First-principles data

rev-vdW-DF2 run on bilayer GaSe, parallel, AbbA/AbbA stacking, with +4% biaxial strain applied, stacking notation starts at the bottom, capitals mark anions (remark: not checked against measurements; sensitive to the choice of valence shells) finished: energy relative to AbbA BccB stacking = 82.82 meV per unit cell, interlayer spacing between the facing atomic planes = 3.874 Å